In on amorphous Al2O3 | r2SCAN with HSE06 band edges (remark: a learned potential made the glass; doubtful) | p-type Schottky barrier height: 4.50 eV
film of amorphous Nd<sub>0.6</sub>Sc<sub>0.4</sub>O<sub>1.5</sub> on 4H-SiC | r2SCAN with hybrid band edges (remark: a learned potential made the glass; 4f levels left out) | valence band offset of the semiconductor with respect to the insulator: 2.09 eV
SrTl (111)/Sb<sub>2</sub>TeSe<sub>2</sub> (0001) interface | r2SCAN+rVV10 with HSE06 band edges (remark: this method failed a lab check: a barrier's change between two metals on one substrate) | p-type Schottky barrier height: 0.730 eV
amorphous ZrO<sub>2</sub>–Bi<sub>3</sub>Ni interface | r2SCAN with HSE06 band edges (remark: a learned potential made the glass; doubtful) | p-type Schottky barrier height: 3.59 eV
amorphous Al<sub>2</sub>O<sub>3</sub>–MgNb interface | r2SCAN with HSE06 band edges (remark: a learned potential made the glass; doubtful) | p-type Schottky barrier height: 5.01 eV
amorphous SiO<sub>2</sub>–AlAu interface | r2SCAN with HSE06 band edges (remark: a learned potential made the glass; doubtful) | p-type Schottky barrier height: 5.07 eV
amorphous HfSiO<sub>4</sub>–Cd<sub>3</sub>Pt interface | r2SCAN with HSE06 band edges (remark: a learned potential made the glass; doubtful) | p-type Schottky barrier height: 4.67 eV
CrO<sub>2</sub> (100)/Bi<sub>2</sub>OS<sub>2</sub> (001) interface | r2SCAN+rVV10 with HSE06 band edges (remark: this method failed a lab check: a barrier's change between two metals on one substrate) | p-type Schottky barrier height: 0.0833 eV
amorphous SiO<sub>2</sub>–HfMg interface | r2SCAN with HSE06 band edges (remark: a learned potential made the glass; doubtful) | p-type Schottky barrier height: 5.88 eV
amorphous Al<sub>2</sub>O<sub>3</sub>–Pb<sub>3</sub>Tc interface | r2SCAN with HSE06 band edges (remark: a learned potential made the glass; doubtful) | p-type Schottky barrier height: 4.26 eV
Lu3Pt on amorphous HfSiO4 | r2SCAN with HSE06 band edges (remark: a learned potential made the glass; doubtful) | p-type Schottky barrier height: 4.94 eV
Co3Ti on amorphous ZrO2 | r2SCAN with HSE06 band edges (remark: a learned potential made the glass; doubtful) | p-type Schottky barrier height: 3.82 eV
amorphous Al<sub>2</sub>O<sub>3</sub>–HfMo interface | r2SCAN with HSE06 band edges (remark: a learned potential made the glass; doubtful) | p-type Schottky barrier height: 4.60 eV
film of amorphous AlGaO<sub>3</sub> on GaN | r2SCAN with hybrid band edges (remark: a learned potential made the glass) | valence band offset of the semiconductor with respect to the insulator: 1.45 eV
amorphous Al<sub>2</sub>O<sub>3</sub>–CrY interface | r2SCAN with HSE06 band edges (remark: a learned potential made the glass; doubtful) | p-type Schottky barrier height: 4.97 eV
Ca3Pt on amorphous HfO2 | r2SCAN with HSE06 band edges (remark: a learned potential made the glass; doubtful) | p-type Schottky barrier height: 4.57 eV